At the DFT-HSE06 level, ordered ZnS0.25Se0.75 (P3m1) (ε_biax = -1.5% in the (0001) plane) shows a volume of 21.9 Å³/atom.
At the DFT-PBEsol level, Fr2ZnF5 (P4/mmm) (+1% uniaxial deformation along [110]) shows a volume of 22.3 Å³/atom.
At the DFT (LDA) level, AlGaAsSb (Cc) (remark: doubtful: it includes the strain energy of another functional's geometry) shows a formation energy of -0.25 eV/atom.
At the DFT-r2SCAN level, Rh3In (P63/mmc) shows a volume of 15.1 Å³/atom.